DFT results

When a (101)-oriented surface of tetragonal AlTlPo2 in I4/mcm, #140 (d_slab = 8.1 Å) is calculated with LDA, the ionisation energy is 4.73 eV.

We ran MS1 on a (11-20)-oriented surface of rocksaline MoMgN2 (d_slab = 4.3 Å) (remark: doubtful: it includes the strain energy of another functional's geometry) and found that its surface energy is 3.02 J m-2.

When orthorhombic Ni2Pt in Cmcm, #63 is calculated with HSE, the average DOS within approximately ±0.2 eV of the Fermi level is 0.313 states/eV per atom, the degree of spin polarisation around E_F is -21.21 % and the largest local spin magnetic moment μ_spin is 1.139 Bohr magnetons.

We ran GGA-PBEsol on Cd at the Ag position in cubic AgZr3 in Pm-3n, #223 (substitution level 1/8) and found that its average DOS within approximately ±0.4 eV of the Fermi level is 1.121 states/eV per atom.